compound, space group, system, functional, remark, result
aluminium nitride, -, "Ti at the Al position, charge -1, spin 1, about C3v symmetry, nucleus: Al with 4 N at 1.85 to 1.92 Å, 2.93 Å from the atom with the most spin, mean of 3 alike", PBEsol on HSE06 geometries, -, net spin on the atom (in its Voronoi cell) 0.028 electrons
α-Al2O3, R-3c, "Si on Al's site next to Si on Al's site, charge -1, spin 1/2, about C3 symmetry, nucleus: Si with 3 O at 1.63 Å and 1 Si at 2.15 Å, part of the defect, 2.15 Å from the atom with the most spin", DFT-HSE06, this charge is never the stable one; the isotropic part lacks core polarization, principal ²⁹Si hyperfine value (smallest in size) -6.29 MHz; principal ²⁹Si hyperfine value (middle in size) -6.29 MHz; principal ²⁹Si hyperfine value (largest in size) -9.81 MHz
hafnium zirconate, Pc, "N at the O position adjacent to W at the Hf position, polar orthorhombic phase, Hf and Zr in alternate (001) planes, charge 0, spin 1/2, on the O site with 2 Hf and 1 Zr at a mean 2.11 Å, about C1 symmetry, nucleus: O with 1 W at 2.09 Å, 2 Zr at 2.14 to 2.28 Å and 1 Hf at 2.38 Å, 2.09 Å from the atom with the most spin", DD-PBE0 on HSE06 geometries, -, isotropic ¹⁷O hyperfine coupling a -1.29 MHz; axial ¹⁷O hyperfine coupling b (A∥ = a + 2b) -4.16 MHz; quadrupole coupling eQVzz/h of ¹⁷O -2.20 MHz; net spin on the atom (in its Voronoi cell) 0.032 electrons
elemental silicon, -, "substitutional Pt adjacent to a Li interstitial, charge -1, spin 1, about Cs symmetry, nucleus: Si with 1 Pt at 2.35 Å, 3 Si at 2.35 to 2.40 Å and 1 Li at 2.69 Å, 2.35 Å from the atom with the most spin, mean of 2 alike", r²SCAN on HSE06 geometries, "the ground state is unsure; sensitive to the k-mesh; rough, as it's sensitive to the k-mesh; the isotropic part lacks core polarization", isotropic ²⁹Si hyperfine coupling a -72.0 MHz; axial ²⁹Si hyperfine coupling b (A∥ = a + 2b) -9.60 MHz
wurtzite GaN with Ca on 25% of the cation sites and Nb on 12.5% of the cation sites, -, "stress-free, one quasi-random Ga30Ca12Nb6N48 cell", DFT (LDA), not checked against measurements, static permittivity perpendicular to c (at fixed strain) 12.93; static permittivity along c (at fixed strain) 15.10
GaF3(01-12) plus one GaF3 unit, -, "reaction Ga* + 3 F* + 2 SiBr4(g) → GaFBr2(g) + 2 SiFBr3(g) at the added Ga atom (originally bonded to 6 F), cell area 2.01 nm²", ωB97M-V//r²SCAN+rVV10, r2SCAN+rVV10 missed its lab check on which materials etch, overall reaction energy per atom removed 0.63 eV
substitutional Co on the Al site of the Σ9(221)[1-10] symmetric tilt grain boundary in CsCl-type NiAl, -, solute coverage 1.35 atoms/nm², PBEsol + Landauer transport, the same calculation in r2SCAN missed its lab check on pure metals' clean boundaries; a lower structure may exist; what a magnetic solute adds depends strongly on the functional; may not be converged, specific resistance added to the clean boundary's 0.090 fΩ m²; specific resistance 1.15 fΩ m²; mean electron reflection probability 55.0 %; Landauer conductance per area 0.4784 ×10¹⁵ S/m²
monoclinic hafnium(IV) oxide, -, "Sr at the Hf position adjacent to a vacant O site, charge -1, spin 1/2, on the O site with 3 Hf at a mean 2.08 Å, about C1 symmetry, nucleus: Sr with 6 O at 2.27 to 2.54 Å, part of the defect, 3.74 Å from the atom with the most spin", DFT-HSE06, the isotropic part lacks core polarization, principal ⁸⁷Sr hyperfine value (smallest in size) -54.2 MHz; principal ⁸⁷Sr hyperfine value (middle in size) -54.6 MHz; principal ⁸⁷Sr hyperfine value (largest in size) -74.8 MHz